Simulation summary

We ran PBEsol on magnesium- and silicon-codoped wurtzite GaN, with 8.33% and 8.33% of cation sites occupied, respectively ((0001) film at 0% biaxial strain, one quasi-random Ga40Mg4Si4N48 cell, single domain) (remark: not checked against measurements) and found that its C11 is 332 GPa, its C12 is 125 GPa, its C13 is 93 GPa, its C33 is 359 GPa and its C44 is 88 GPa.
We ran optB88-vdW//rev-vdW-DF2 on *CH₃ + *O → *CH₂ + *OH on Ru(0001) (remark: the same calculation in rev-vdW-DF2 missed its lab check) and found that its ΔE‡ from the separately adsorbed reactants is 1.56 eV.
We ran r²SCAN on an In atom (bonded to 5 O; 3.94 Å from the defect) at an O vacancy holding two H (charge 0; as two H on metals; the missing O was bonded to 2 In and 2 Zn; nearest metals Zn at 1.8 Å, Zn at 2.0 Å, In at 2.2 Å, Ga at 3.4 Å and Ga at 3.5 Å) in a-InGaZnO₄ model prepared by cooling at 270 K/ps (remark: such values missed their lab check, which had only other elements; a learned potential made the glass; includes a lasting rearrangement of the glass) and found that its quadrupole coupling constant C_Q of ¹¹⁵In is 336 MHz and its asymmetry ηQ of the quadrupole coupling tensor is 0.35.
When the reaction MoO* → Mo* + O* on Mo(110) precovered with 10.7 O per nm² (1.12 nm² cell) is calculated with rev-vdW-DF2 (remark: this method missed its lab check on clean surfaces' barriers; the layer rearranges into a higher form than its reference, and a lower one may exist; an adsorbed state may be short-lived; the layer has a lower arrangement that the search missed; the saddle has no imaginary mode on a rigid slab), the ETS − EIS, with the adsorbed reactant as initial state is 0.90 eV.
We ran HSE06 on a Fe_La center in hexagonal lanthanum oxide (in its lowest form at each charge) (remark: the supercell may bias an open shell's anisotropy; not checked against measurements) and found that its min eig(Pij), elastic dipole tensor, q = +1, EF − E_VBM = 0 (positive for expansion) is -7.3 eV, its intermediate principal double-force moment of the defect (elastic dipole, positive = expansive), charge +1, Fermi level at the top of the valence band is -5.3 eV and its highest principal component of the elastic dipole tensor, P_max (charge state +1, Fermi level at the valence band maximum, positive for expansion of the host) is 2.5 eV.
We ran ωB97X-D3(BJ) on the vapor-phase ligand metathesis of Al(CH₃)₃ with AlI₃ giving Al(CH₃)₂I and Al(CH₃)I₂ and found that its internuclear separation of the reacting Al–C bond in the first reactant is 1.96 Å, its BO_Mayer(Al–C) of the reacting bond in reactant 1 is 1.05, its first reactant's Hirshfeld charge on aluminum is 0.59 e, its separation between the Al and I atoms of the second reactant's reacting bond is 2.43 Å, its second-reactant Mayer bond order for the Al–I bond that undergoes reaction is 1.29 and its Hirshfeld charge on Al in the second reactant is 0.35 e.
When ruthenium as a solute on the (111) face of copper (Fm-3m, No. 225) (unreconstructed, with the B step (close-packed, with a triangular microfacet), on the vicinal (332) surface with terraces 11.7 Å wide, one Ru per 7.6 Å of step, with Ru in place of a step-edge Cu atom) is calculated with RPBE on rescaled PBEsol geometries (remark: relaxed with another moment than this method's), the Ru magnetic moment is 1.2 Bohr magnetons.
When a Ga atom (bonded to 5 O; 3.95 Å from the defect) at interstitial H (charge -1; as a hydroxyl; nearest metals Ga at 2.6 Å, Ga at 2.6 Å, Ga at 2.7 Å, Ga at 2.8 Å and Ga at 2.8 Å) in amorphous In-Ga mixed oxide with a molar In-to-Ga ratio of 1:5 is calculated with LAK on r2SCAN geometries (remark: such values missed their lab check; a learned potential made the glass; metals trap two of the electrons, and in HSE06 such forms are almost never as stable as charge +1; includes a lasting rearrangement of the glass), the nuclear quadrupole coupling constant C_Q of ⁷¹Ga is -23.0 MHz.
When wurtzite AlN with Be on 16.7% of the cation sites and Ti on 16.7% of the cation sites (stress-free, one quasi-random Al32Be8Ti8N48 cell, single domain) is calculated with r²SCAN (remark: not checked against measurements), the C11 is 350 GPa, the C12 is 137 GPa, the C13 is 122 GPa, the C33 is 269 GPa and the C44 is 113 GPa.
When gaseous SbCl5 (name: antimony pentachloride) is calculated with binary-encounter-Bethe (BEB) theory on Hartree-Fock orbitals with an ωB97M-V threshold (remark: not checked against measurements), the total EI cross section (12 eV) is 0.101 Å², the total EI cross section (15 eV) is 1.65 Å², the total EI cross section (20 eV) is 6.13 Å², the total EI cross section (30 eV) is 12.2 Å², the total EI cross section (50 eV) is 17.2 Å² and the total EI cross section (70 eV) is 18.1 Å².
When W5/Al(111) (lowest form found, unreacted with the surface) is calculated with r2SCAN+rVV10 (remark: this method missed its lab check; rests on an intact structure that is metastable against reacting with the surface), the island binding energy per atom with respect to well-separated adatoms (> 0 if bound) is 2.12 eV, the adatom detachment energy (one atom, final state an isolated adatom) is 2.68 eV, the excess energy per atom relative to the bulk metal is 2.58 eV and the average energy per atom needed to remove all atoms of the cluster from the surface to vacuum as free atoms is 5.77 eV.
When single Mo atom on freestanding monolayer 1H-WS₂ with one W and its six coordinating S atoms removed is calculated with RPBE on r2SCAN+rVV10 geometries (remark: not checked against measurements; the empty opening is metastable; assumes that the spin changes freely; leaving the opening costs more), the energy barrier for passing through the monolayer from the landing site is 0.42 eV.
We ran r2SCAN+rVV10 on a surface Ga atom (bonded to 3 N, and to O of the adsorbate; 0.1 Å below the adsorbate-free surface's top heavy atom) beside reacted acetic acid (split into C2H3O2 (on Ga) and H (on N)) on bare GaN (10-10) substrate (coverage 1.01 per nm²) (remark: other products may be lower) and found that its smallest bond length d(Ga–N) is 1.89 Å, its maximum bond distance r_max(Ga–N) is 1.93 Å and its length of the Ga-O bond to the adsorbed species is 1.92 Å.
When an In atom (bonded to 5 O; 3.64 Å from the defect) at an O vacancy holding two H (charge +2; as one H on metal and a hydroxyl; the missing O was bonded to 3 In; nearest metals In at 1.8 Å, In at 2.3 Å, In at 2.3 Å, In at 3.2 Å and In at 3.6 Å) in amorphous In-Ga-Zn oxide (In:Ga:Zn = 10:1:1) is calculated with HSE06 on r2SCAN geometries (remark: such values missed their lab check, which had only other elements; a learned potential made the glass), the quadrupole coupling constant C_Q of ¹¹⁵In is -245 MHz.
We ran transition-state theory on rev-vdW-DF2//r2SCAN+rVV10 on the reaction Ru(dmpd)2 → C14H21Ru* + H* (by C-H scission; Ru(dmpd)2 = bis(2,4-dimethylpentadienyl)ruthenium) on clean (001) surface of C54-type TiSi₂ (1.57 nm² cell, gas at 10 Pa) (remark: this method missed its lab check on sticking probabilities; a higher saddle may lie on the way; other bonds change too; the slab has a lower form) and found that its log10 kr (reverse reaction, kr in s⁻¹) at 250 °C is 8.4 and its log10 of the reaction probability at 250 °C is 0.0.
When an O atom (bonded to 3 In and 1 Ga; 3.97 Å from the defect) at an O vacancy holding one H (charge +1; as H on metal; the missing O was bonded to 2 In and 1 Zn; nearest metals Zn at 1.8 Å, In at 2.0 Å, In at 2.3 Å, In at 3.3 Å and Zn at 3.5 Å) in amorphous 2:1:3 indium-gallium-zinc oxide is calculated with r²SCAN (remark: such values missed their lab check; a learned potential made the glass), the C_Q(¹⁷O) is 2.65 MHz and the asymmetry ηQ of the quadrupole coupling tensor is 0.50.